DFT results

CuHf4P [P4/mcc], (101)-oriented surface, terminated by 2 Hf, with CuP beneath by r2SCAN meta-GGA => surface energy 1.96 J/m2